Computed values

Formula; Symmetry; Theory; Result; expt.
tetragonal Bi₅Ta₃; P4/mmm; r²SCAN+rVV10; "density 11.77 g/cm³; energy above competing phases 46 meV/atom; cohesive energy 4.67 eV/atom; states at Fermi level 0.78 per eV per atom"; -
Hg2CdI4; I-42m; r²SCAN+rVV10; "density 5.40 g/cm³; energy above competing phases 96 meV/atom; cohesive energy 1.61 eV/atom"; -
monoclinic NiTcSi₂; P2₁/m; r²SCAN; "density 6.74 g/cm³; energy above competing phases 135 meV/atom; cohesive energy 5.48 eV/atom; states at Fermi level 0.43 per eV per atom"; -
orthorhombic TaHfN₃; Ibca; r²SCAN; "density 11.00 g/cm³; energy above competing phases -24 meV/atom; cohesive energy 7.31 eV/atom"; -
tetragonal PtMn₃; P-4m2; r²SCAN; "density 10.25 g/cm³; cohesive energy 4.31 eV/atom; states at Fermi level 0.59 per eV per atom"; -
CuCoB2O5; C2/c; r²SCAN+U; "density 4.12 g/cm³; energy above competing phases 41 meV/atom"; -
orthorhombic phosphoric anhydride; Pmn2₁; r²SCAN+rVV10; "density 2.44 g/cm³; energy above competing phases 73 meV/atom; cohesive energy 5.14 eV/atom"; "P4O10 (amorphous): cohesive energy 1626.8 kcal/mol (atomization enthalpy at 298 K, thermochemical enthalpies); P4O10 (phase not stated): density 2300 kg/m³, or 2.3 g/cm³ (298 K)"
Ta2Nb6Ge; R-3; r²SCAN; "density 10.34 g/cm³; energy above competing phases 91 meV/atom; cohesive energy 6.57 eV/atom; states at Fermi level 1.00 per eV per atom"; -
monoclinic aluminium orthoborate; C2/c; r²SCAN; "density 3.81 g/cm³; energy above competing phases 51 meV/atom; cohesive energy 6.57 eV/atom"; -
Y2SbO5; P21/m; r²SCAN+rVV10; "density 5.83 g/cm³; energy above competing phases 35 meV/atom; cohesive energy 6.32 eV/atom"; -
orthorhombic Ga₂Sr₂Te₅; Pbca; r²SCAN; "density 4.92 g/cm³; energy above competing phases 111 meV/atom; cohesive energy 3.33 eV/atom"; -
monoclinic Bi₂SiSe₅; P2₁/c; r²SCAN+rVV10; "density 5.92 g/cm³; energy above competing phases 10 meV/atom; cohesive energy 3.38 eV/atom"; -
Y2HgS4; I-4m2; r²SCAN+rVV10; "density 5.24 g/cm³; energy above competing phases 52 meV/atom; cohesive energy 4.86 eV/atom"; -
trigonal CuCo₄C₄; P-3m1; r²SCAN; "density 6.40 g/cm³; energy above competing phases 38 meV/atom; cohesive energy 5.88 eV/atom; states at Fermi level 0.35 per eV per atom"; -
ScMg3TiSb4; P3; r²SCAN+rVV10; "density 4.58 g/cm³; energy above competing phases 58 meV/atom; cohesive energy 3.46 eV/atom; states at Fermi level 0.16 per eV per atom"; -
GaTi3O6; Pna21; r²SCAN+U; "density 4.63 g/cm³; energy above competing phases 59 meV/atom"; -